RPBE predicts that an isolated sheet of Mo2Se2STe has an electron affinity of 3.77 eV.

SevenNet-0 (machine-learned potential) predicts that neutral fluorine in an interstitial position (F_i) in trigonal Li3Cl2Br (space group P3m1) (36-atom supercell, elemental reference states) has a defect formation energy of -2.26 eV.

HSE06 predicts that the (110) surface of GeSiO4 (space group I41md) (6.5 Å film) has a calculated smallest direct gap of 4.854 eV.

PET-OMat-S (machine-learned potential) gives Rh2NiPtPb8 (space group P422) a shear modulus (Hill average) of 20.32 GPa, a Young's modulus (Hill average) of 55.56 GPa, a highest zone-centre vibration of the computed cell of 143.6 cm⁻¹, an energy of mixing from RhPtPb4 and RhNiPb4 in the I422 structure of -0.621 meV/atom, a Poisson's ratio (Hill average) of 0.367 and a longitudinal speed of sound in a polycrystal of 2.767 km/s.

rev-vdW-DF2 gives an isolated sheet of monoclinic NbFeO2Se2 (space group P2/m) (2L) a density of states within about 0.2 eV of the Fermi level of 0.602 states/eV per atom, a spin polarisation near the Fermi level of -27.55 % and a largest spin moment on one atom of 2.642 μB.

PBE gives PdNiZn2 (space group Pmmm) a lowest optical phonon at the zone centre (negative if imaginary) of 124.8 cm⁻¹.

PBEsol gives rhombohedral SnCdO3 (space group R32) a shear modulus (Hill average) of 48.85 GPa, a Young's modulus (Hill average) of 132.4 GPa, an elastic constant C11 of 242.3 GPa and an elastic constant C12 of 149.8 GPa.

HSE06@PBE gives the trigonal SnO2 (0001) surface (space group P3221) (8.3 Å thick) a calculated band gap of 3.38 eV. In experiments on bulk SnO2 (phase not stated), the band gap is 3.6 eV (macroscopic bulk).